Calculated properties

SrPtP (P63/mmc) by PBEsol -> isochoric thermal pressure coefficient γ_V at 300 K calculated with PBEsol 2.68 MPa/K
Sr2PbO4-type SnCd2O4 by r2SCAN+rVV10 -> ΔE_f -1.62 eV atom⁻¹
CsOs2B2 (I4/mmm) by r2SCAN -> ΔE_f 0.03 eV atom⁻¹
Ga2ZrSe4 (R3m) by r2SCAN+rVV10 -> ΔE_f -1.06 eV atom⁻¹